DFT results

Q: What does HSE06 + SOC give for conduction-band electrons in monoclinic gallium telluride?
A: The Seebeck coefficient S at T = 300 K and doping concentration 1e+18 cm⁻³ is -460 μV/K, the Seebeck coefficient S at T = 300 K and doping concentration 1e+19 cm⁻³ is -269 μV/K, the Seebeck coefficient S at T = 300 K and doping concentration 1e+20 cm⁻³ is -123 μV/K and the Seebeck coefficient S at T = 300 K and doping concentration 1e+21 cm⁻³ is -43 μV/K.